PBEsol run on orthorhombic Ti3Al5 (space group Pmmm) finished: V/N = 16 Å³ per atom
MACE-MPA-0 (machine-learned potential) run on tetragonal NbW4 (space group I4/m) (remark: without LO-TO splitting) finished: highest optical phonon frequency at Γ = 244 cm^-1
LDA run on rhombohedral Y3Ge2 (space group R-3m) finished: formation enthalpy = -0.6 eV atom⁻¹
PBEsol run on rhombohedral Ga3BP4 (space group R3m), uniaxial [0001] strain of +2%, laterally clamped finished: lowest ω_opt(Γ) (< 0 if imaginary) = 69.96 cm^-1
PBEsol run on hexagonal BaAuO2 (space group P6_3/mmc), under +2.25% shear between [0001] and [11-20] finished: lowest ω_opt(Γ) (< 0 if imaginary) = 27.24 cm^-1
r2SCAN run on tetragonal Ir2ZnSi (space group P4/mmm) finished: V/N = 13 Å³ per atom
r²SCAN+D3(BJ)-ATM run on tetragonal Ba2ScNaO4 (space group P4/mmm) (remark: doubtful) finished: static k value = 27
PBEsol run on trigonal InBNP (space group P3m1), at p = 5 GPa (remark: without LO-TO splitting) finished: highest optical phonon frequency at Γ = 954 cm^-1
PBEsol run on tetragonal NiSn4 (space group I4/mmm), (001) biaxial strain, ε = -1.2% finished: V/N = 23 Å³ per atom
PBEsol run on tetragonal SrYAg2 (space group P4/mmm), keeping the SrCaAg2 lattice finished: phonon contribution to the basal-plane electrical resistivity at 300 K = 20.93 uOhm cm, phonon-induced electrical resistivity in the c direction at 300 K = 24.46 uOhm cm, total EPC strength λ = 0.425, electron mean free path at 300 K = 5.994 nm
HSE06+D3(BJ) run on monoclinic SOCl2 (thionyl dichloride) (space group P2_1/m), at p = 4 GPa finished: V/N = 19 Å³ per atom
PBEsol run on orthorhombic TaVGe (space group Imma) finished: V/N = 15 Å³ per atom